DFT results

Within HSE06 hybrid DFT, the Ru_i defect in stibnite S3Sb2 (Δμi = 0 for all elements, relative to the elemental phases) (remark: a lower state may be missing; a hybrid suits this metal reservoir poorly; not checked against measurements) is found to have a formation energy (EF = Eg/2) of 0.29 eV, a defect charge state q (EF at midgap) of 2 e, an energy of formation for net charge +3 with the electron chemical potential at the VBM of -2.02 eV, an energy of formation for net charge +2 with the electron chemical potential at the VBM of -1.54 eV, an energy of formation for net charge -2 with the electron chemical potential at the VBM of 3.45 eV and an energy of formation for net charge -4 with the electron chemical potential at the VBM of 6.25 eV.

Within rev-vdW-DF2 with HSE06 band edges, the Au_Cd defect in wurtzite CdS (Δμi = 0 for all elements, relative to the elemental phases) (remark: not checked against measurements) is found to have a formation energy (EF = Eg/2) of 2.46 eV and a defect charge state q (EF at midgap) of -1 e.